With HSE, we obtain for Li on Mg's site next to Na on Mg's site in MgO [Fm-3m] (charge 0, spin 1, about C2v symmetry, nucleus: Li with 4 O at 1.96 to 2.11 Å, part of the defect, 2.4 Å from the atom with the most spin) (remark: HSE06, which gave the structure, may spread the hole too far) an isotropic hyperfine constant a(⁷Li) of -4.07 MHz, a ⁷Li dipolar hyperfine coupling T (A∥ = a$_{iso}$ + 2T) of -0.71 MHz, an e²qQ/h for ⁷Li of -0.12 MHz, a Voronoi spin population of the atom of -0.001 electrons, a site-projected net spin of s character (PAW sphere) of -0.001 electrons and a p-orbital spin population in the atom's PAW sphere of -0.001 electrons.

With HSE, we obtain for C on O's site next to interstitial Li in β-Ga2O3 [C2/m] (charge 0, spin 1/2, on the O site with 4 Ga at a mean 2.01 Å, about C1 symmetry, nucleus: Li with 3 O at 1.78 to 1.89 Å, 1 C at 2.17 Å and 2 Ga at 2.27 to 2.33 Å, part of the defect, 2.17 Å from the atom with the most spin) (remark: this charge is never the stable one) an isotropic hyperfine constant a(⁷Li) of -1.05 MHz, a ⁷Li dipolar hyperfine coupling T (A∥ = a$_{iso}$ + 2T) of 1.79 MHz, an e²qQ/h for ⁷Li of -0.26 MHz, an EFG asymmetry (V$_{xx}$ − V$_{yy}$)/V$_{zz}$ of 0.10 and a Voronoi spin population of the atom of 0.004 electrons.